Compound  Symmetry  System  Theory  Remark  Result
Ca4Sb2S  I-42d  point defect H_i^×, 28 atoms per supercell  r2SCAN  -  largest shift of a host atom 0.358 Å
TeS  C2  -  RPA@r2SCAN  doubtful: the cell and its end members may not have kept one structure  energy of mixing from S and Te in the P3221 structure 12.15 meV/atom
ordered RuGe0.125Si0.875  P4/mmm  -  HSE06  -  bulk modulus 289 GPa
Y3PdAl3Si2  -  (10-10) film, ≈12-Å-thick layer with the outermost Y substituted by La, indices in the ordered crystal's lattice basis  HSE06  -  computed band gap 0.00 eV
Mg2Ge  P4/nmm  point defect Cd_Mg (12-fold site), 1-in-16 replacement  r2SCAN  -  lattice constant a 4.201 Å; lattice constant c 6.925 Å; mean distance from the doped site to its 12 nearest neighbours 3.010 Å; change in volume per atom 0.137 %
ScTaO4  P2_1  (0 0 1) surface, thickness t = 5.1 Å  r2SCAN  -  electron affinity 1.11 eV
α-NbPd3  -  point defect Si_Pd (site 2 of 2), 1-in-27 replacement  r2SCAN  -  density of states within about 0.4 eV of the Fermi level 0.549 states/eV per atom
Ta4WC5  -  (100) film, ≈14-Å-thick layer, film plane {211} in the underlying cubic frame, outermost Ta exchanged for V  HSE06  -  net moment 0.10 μB per atom
LiCaGaF6  P312  point defect F_i^×, 27 atoms per supercell  HSE06  -  largest shift of a host atom 0.447 Å
Ga6P5Sb  Cm  -  HSE06  -  energy of formation -0.29 eV per atom
ordered Hf0.25Ti0.75O2  Immm  point defect F_O (site 2 of 3), 1-in-32 replacement  HSE06  -  substitution energy -0.60 eV
Al2S3  R-3  Ge substituting for Al (site 2 of 3), 1 in 16  PBEsol  doubtful: the moment doesn't fit the electron count, so bands are partly filled on this k-mesh  net spin moment of the cell 0.501 μB; largest spin moment on one atom 0.107 μB
MgNbFeNi  F-43m  -  r2SCAN  -  lattice constant a 6.018 Å; density 7.063 g/cm³; mean distance to the nearest neighbour 2.606 Å; mean distance from Fe to its 8 nearest neighbours 2.606 Å
palladinite (PdO)  -  point defect N_O, 1-in-16 replacement  PBEsol  -  substitution energy 1.66 eV
AgAl3  Pmmn  (1 0 0) surface, thickness t = 7.3 Å  r2SCAN  doubtful  density of states within about 0.2 eV of the Fermi level 0.238 states/eV per atom
Bi2Sb4Se4Te5  Cm  sheet, number of layers: 1  r2SCAN+D3(BJ)  -  mean distance to the nearest neighbour 2.889 Å; height between the outermost atoms 7.549 Å; lattice constant a 4.194 Å; lattice constant b 21.76 Å
WB4  P6_3/mmc  (10-10) surface, thickness t = 10.2 Å  PBEsol  -  surface energy 3.13 J/m²
Mg2CdZnS4  P3m1  neutral Mg interstitial, 48-atom cell, from the pure elements  AM05  doubtful: it includes the strain energy of another functional's geometry  defect formation energy 1.30 eV
KSb  P2_1/c  point defect Sr_K (next to 2 K and 7 Sb), 1-in-16 replacement  SCAN  doubtful: it includes the strain energy of another functional's geometry  substitution energy -0.17 eV
Zn3In  Cmcm  -  PBEsol  -  volume 17.3 Å³ per atom
TeAsCl  P6_3mc  sheet, number of layers: 2  r2SCAN+D3(BJ)  -  cleavage energy 0.54 J/m²
Ta5Si3  Fmmm  Au substituting for Ta (site 1 of 3), 1 in 20  r2SCAN+SOC  -  substitution energy 2.50 eV
TiAu4Zn3  P4/mmm  point defect V_Au^×, 32 atoms per supercell  N12  -  density of states within about 0.4 eV of the Fermi level 0.554 states/eV per atom
Ta3W2Fe  P4/mmm  point defect Al_Fe, 1-in-4 replacement  PBEsol+DMFT  -  largest lasting moment of a d shell in the paramagnet 0.893 μB; largest instantaneous moment of a d shell 1.924 μB